{"formula": "Sr4H7F", "sg": "P-43m", "xc": "r2SCAN meta-GGA", "computed band gap [eV]": 1.90}